{"formula": "beta-tungsten diphosphide", "case": "+2.4% shear deformation between [100] and [001]", "xc": "vdW-DF-cx", "N(E) within ~0.2 eV of EF [states/eV per atom]": 0.178}
{"formula": "germanium phosphide", "sg": "R-3m", "xc": "r2SCAN+rVV10", "N(E) within ~0.2 eV of EF [states/eV per atom]": 0.033}
{"formula": "Hg4SrAs2", "sg": "R-3m", "case": "uniaxial strain ∥ [11-20]: -0.8%", "xc": "r2SCAN", "N(E) within ~0.2 eV of EF [states/eV per atom]": 0.286, "axial stress under uniaxial loading (tensile positive) [GPa]": -0.168}
{"formula": "Fe4CoAl2", "sg": "R-3m", "case": "in the Fe4CoGa2 lattice", "xc": "r2SCAN", "N(E) within ~0.2 eV of EF [states/eV per atom]": 0.622, "degree of spin polarisation around EF [%]": -36.52, "maximum atom-resolved spin moment [μB]": 2.584}